DFT results

Q: What does BLYP give for a thin (001)-oriented layer of lanthanum monoselenide (ca. 9 Å thick)?
A: The electronic density of states near the Fermi level (within about 0.2 eV) is 0.544 states/eV per atom.